Calculations on silver copper sulfide in Cmcm (-1.2% uniaxial strain along [100]) with DFT (r2SCAN) yield a maximum distance from Cu to its first-shell neighbors of 2.267 Å and an average Poisson strain of 0.611 %.